Computed values

| crystal | space group | system | lab value | method | result |
|---|---|---|---|---|---|
| CdI2-type ZrTe2 | - | - | a = 3.95 Å (CdI2 type) | r²SCAN+D3(BJ) | lattice constant a 3.985 Å; c lattice constant 6.705 Å |
| ZnTi2N MAX phase | - | Co incorporated on the Zn sublattice, substituted fraction x = 1/8 | - | r²SCAN | lattice constant a 2.988 Å; c lattice constant 13.32 Å; ⟨d_NN⟩ (dopant site, 12-fold coordination) 2.869 Å; per-atom volume change ΔV/V_0 -1.021 % |
| orthorhombic Lu2Te3 | Fddd | - | density = 7.8 g/cm³ (orthorhombic, 298 K) | HSE | lattice constant a 8.612 Å; b-axis length 12.13 Å; c lattice constant 25.70 Å; crystallographic density D_x 7.251 g/cc; nearest-neighbor distance averaged over all atoms 3.019 Å; shortest interatomic distance d_min 3.016 Å |
| tetragonal V2WO6 | P42/mnm | - | a = 4.629, c = 8.912 Å (trirutile, X-ray powder diffraction), density = 6.64 g/cm³ (trirutile, powder, X-ray density) | GGA-PBEsol | lattice constant a 4.634 Å; c lattice constant 8.581 Å; crystallographic density D_x 6.880 g/cc; nearest-neighbor distance averaged over all atoms 1.940 Å; shortest interatomic distance d_min 1.939 Å |
| monoclinic Ni3PdTiZr2As4 | Pm | Rh incorporated on the Pd sublattice, substituted fraction x = 1/4 | - | r²SCAN | lattice constant a 6.393 Å; b-axis length 3.793 Å; c lattice constant 7.294 Å; ⟨d_NN⟩ (dopant site, 10-fold coordination) 2.739 Å; per-atom volume change ΔV/V_0 -0.335 % |
| monoclinic GaCdAgTe3 | Cc | - | - | HSE | lattice constant a 7.861 Å; b-axis length 13.47 Å; c lattice constant 7.862 Å; crystallographic density D_x 5.749 g/cc; nearest-neighbor distance averaged over all atoms 2.679 Å; conventional-cell β 110.9 deg |
| orthorhombic Zn3HgTe4 | Pmn21 | - | - | r²SCAN | lattice constant a 8.775 Å; b-axis length 7.598 Å; c lattice constant 7.229 Å |
| La3Mn2Sb3O14 | R-3m | Cu substituting for Mn (8-fold site), 1 in 4 | - | r²SCAN | lattice constant a 7.560 Å; c lattice constant 17.67 Å; ⟨d_NN⟩ (dopant site, 2-fold coordination) 1.929 Å; per-atom volume change ΔV/V_0 -0.734 % |
| Sc2Pt4ZnSi3 | P-4m2 | - | - | r²SCAN | lattice constant a 3.948 Å; c lattice constant 10.49 Å |
| tetragonal Zn2ScGe | P4/mmm | - | - | r²SCAN | lattice constant a 3.944 Å; c lattice constant 4.194 Å |
| ZrIr3B4 | P63/m | - | - | r²SCAN | lattice constant a 7.592 Å; c lattice constant 3.524 Å |
| cubic MnTe2 | Pa-3 | - | - | GGA-PBEsol | lattice constant a 6.276 Å; crystallographic density D_x 8.333 g/cc; nearest-neighbor distance averaged over all atoms 2.587 Å; shortest interatomic distance d_min 2.587 Å |
| rhombohedral W3Ta2 | R-3m | - | - | r²SCAN | lattice constant a 4.526 Å; c lattice constant 14.05 Å; crystallographic density D_x 18.25 g/cc; nearest-neighbor distance averaged over all atoms 2.750 Å; shortest interatomic distance d_min 2.738 Å |
| trigonal GaB3N3P | P3m1 | S incorporated on the N sublattice (next to 1 B), S doping level: 8.33% | - | r²SCAN | lattice constant a 2.923 Å; c lattice constant 9.853 Å; avg. dopant–NN distance 1.873 Å; per-atom volume change ΔV/V_0 4.488 % |
| rhombohedral Ta3Ti5C4 | R3m | - | - | r²SCAN | lattice constant a 6.105 Å; c lattice constant 14.99 Å |
| tetragonal Cu3AsSe4 | I-42m | P incorporated on the Cu sublattice (site 2 of 2), substituted fraction x = 1/12 | - | r²SCAN | lattice constant a 5.537 Å; c lattice constant 11.45 Å; ⟨d_NN⟩ (dopant site, 4-fold coordination) 2.270 Å; per-atom volume change ΔV/V_0 2.498 % |
| trigonal MoV5 | P-3m1 | - | - | r²SCAN | lattice constant a 4.260 Å; c lattice constant 5.201 Å |
| cubic RuTa15 | Pm-3m | - | - | r²SCAN | lattice constant a 6.568 Å |
| monoclinic AlGa2N3 | Pm | - | - | r²SCAN | lattice constant a 5.455 Å; b-axis length 3.151 Å; c lattice constant 7.716 Å |
| orthorhombic SnPb5Se6 | Amm2 | - | - | r²SCAN+rVV10 | lattice constant a 13.20 Å; b-axis length 4.276 Å; c lattice constant 11.99 Å; crystallographic density D_x 7.989 g/cc; nearest-neighbor distance averaged over all atoms 2.796 Å; mean interlayer spacing ⟨d⟩ 5.995 Å |
| orthorhombic HgCd3S3Te | Pmm2 | Bi incorporated on the S sublattice (site 2 of 3), substituted fraction x = 1/12 | - | r²SCAN | lattice constant a 4.333 Å; b-axis length 4.258 Å; c lattice constant 12.32 Å; ⟨d_NN⟩ (dopant site, 4-fold coordination) 2.785 Å; per-atom volume change ΔV/V_0 2.447 % |
| orthorhombic V2TiWO8 | Cmmm | - | - | r²SCAN | lattice constant a 6.495 Å; b-axis length 6.594 Å; c lattice constant 5.873 Å |
| rhombohedral Al7P2As3Sb2 | R3m | Si incorporated on the P sublattice (site 2 of 2), substituted fraction x = 1/8 | - | r²SCAN | lattice constant a 4.065 Å; c lattice constant 70.41 Å; ⟨d_NN⟩ (dopant site, 4-fold coordination) 2.424 Å; per-atom volume change ΔV/V_0 0.189 % |
| Cd2Zn2S3Se | R3m | - | - | r²SCAN | lattice constant a 4.003 Å; c lattice constant 80.03 Å |